| compound | symmetry | system | method | d(In–P) of the most stretched bond at tensile strain ε = 12.5% [angstrom] | d(In–P) of the most stretched bond at tensile strain ε = 15% [angstrom] | d(In–P) of the most stretched bond at tensile strain ε = 17.5% [angstrom] | d(In–P) of the most stretched bond at tensile strain ε = 20% [angstrom] | d(In–P) of the most stretched bond at tensile strain ε = 22.5% [angstrom] | d(In–P) of the most stretched bond at tensile strain ε = 25% [angstrom] |
|---|---|---|---|---|---|---|---|---|---|
| InP (indium phosphide) | F-43m, #216 | constant hydrostatic P = −2 GPa, tension ∥ [100], other σij relaxed, σ and ε referenced to the state under P alone | r2SCAN meta-GGA | 2.642 | 2.659 | 2.677 | 2.696 | 2.717 | 2.739 |